Computed values

| crystal | space group | case | method | remark | defect formation enthalpy ΔHf [eV] |
|---|---|---|---|---|---|
| rhombohedral Nb2LiNaO6 | R3 | neutral lithium vacancy, 40-atom supercell, elemental reference states | PET-OMat-S (machine-learned potential) | - | 3.88 |
| Si2GeO6 | C2 | neutral Ge vacancy, 36-atom cell, from the pure elements | PBE | doubtful: it includes the strain energy of another functional's geometry | 12.21 |
| trigonal Sn2TiSSe5 | P3m1 | neutral titanium vacancy, 36-atom supercell, elemental reference states | PBE+D3(BJ) | - | 5.13 |
| tetragonal PtBaSi3 | I4mm | neutral barium vacancy, 25-atom supercell, elemental reference states | PET-OMAD-S (machine-learned potential) | - | 3.37 |